{"compound": "Pt3Sn/Ir(111) at +1.2% strain, 150 °C", "method": "VASP (RPBE)", "d-band centre [eV]": -2.45, "lowest exchange energy with the second layer [eV]": 0.71, "CO adsorption energy [eV]": -0.867, "M-CO stretch of atop CO [cm⁻¹]": 473}
{"compound": "Pd/Pt(111) overlayer system at 180 °C with −2% applied strain", "method": "Our DFT code (PBE)", "d-band centre [eV]": -1.95, "lowest exchange energy with the second layer [eV]": -0.08, "M-CO stretch of atop CO [cm⁻¹]": 458, "C-O stretch of atop CO [cm⁻¹]": 2062}